First-principles data

With PBE0-D3(BJ)/SMD//B3LYP-D4 with 12 explicit outer waters, we obtain for the formation of [Pb(NH3)3(H2O)2]²⁺ from [Pb(NH3)2(H2O)3]²⁺ and NH3 in aqueous solution with release of H2O (remark: the same calculation in ωB97M-V/SMD missed its lab check; the method's mean absolute error on like measurements is 3.3 log units) a log10 of the complex formation constant at 25 °C of 1.2. With ωB97M-V/SMD//B3LYP-D4, we obtain for the first transition state in the aqueous cleavage of the Hf-O bond of Hf(OH)3-OHf(OH)3 (a cluster model of HfO2) by HF2⁻ (6 further explicit waters, etchant at 1 mol/L, a path on which the metal first binds the new group; at this point: Hf-F forms) a Wiberg bond index of the Hf–O bond to the leaving group of 0.50, a charge of the central Hf in Knizia's intrinsic atomic orbital scheme of 1.73 e, an IAO partial charge of the leaving oxygen atom of -0.81 e and a WBI of the forming Hf–F bond of 0.11.